ωB97M-V//ωB97X-D3(BJ) run on gaseous W(CO)3(PMe3), name: tricarbonyl(trimethylphosphine)tungsten (remark: not checked against measurements) finished: IP_ad = 6.81 eV
r2SCAN+rVV10 run on α-SiO2(0001) (quartz) with 9.7 geminal Si–OH groups per nm², Al atom (in C2H6Al; bonded to 2 C, and to 2 O of the surface) of the adsorbed product of the step O-H* + AlMe3 → O-AlMe2* + CH4, adsorbed at an areal density of 0.70/nm² (remark: the product may have lower forms) finished: smallest bond length d(Al–C) = 1.95 Å, max. Al-C bond distance = 1.96 Å, shortest Al–O_surf bond distance = 1.77 Å, largest Al(adsorbate)–O(surface) bond distance = 1.93 Å, height h above the top non-H atom of the adsorbate-free slab = 1.0 Å
r2SCAN on HSE06 geometries run on BN in F-43m, C on N's site next to C on N's site, charge +1, spin 1/2, about C2v symmetry, nucleus: C with 3 B at 1.57 to 1.59 Å, part of the defect and with the most spin, mean of 2 alike (remark: in a test radical the isotropic part was over 25% off the all-electron value) finished: isotropic ¹³C hyperfine coupling constant = 17.8 MHz, ¹³C anisotropic hyperfine parameter b (A∥ = a + 2b) = 17.7 MHz
RPBE//r2SCAN+rVV10 run on amorphous Si3N4 substrate covered with NH2 at 4.3 per nm² and NH at 4.3 per nm², etch step (*N)2Si(OH)2 + H2O(g) → (*N)Si(OH)3 + *NH (H2O breaking the Si-N back bond, with a neighbouring group of the surface as the proton's relay; once the site has reacted with 1 H2O), fourfold-coordinated Si, initially 1.65/1.66 Å from its O neighbors and 1.74/1.74 Å from its N neighbors, 1.74 Å bond dissociates, 1.16 nm² simulation cell (remark: not checked against measurements; its edge-sharing tetrahedra may be unusually reactive; one patch of a glass that a learned potential made; one site of one small amorphous model; the surface is metastable, as it has a lower form) finished: relative energy of the product (separated reactants = 0) = -0.65 eV